Calculated properties

| crystal | space group | method | energy of formation [eV/atom] |
|---|---|---|---|
| monoclinic gallium aluminum titanium oxide (Ga₂Al₂TiO₈) | C2/m, #12 | DFT-r2SCAN | -2.83 |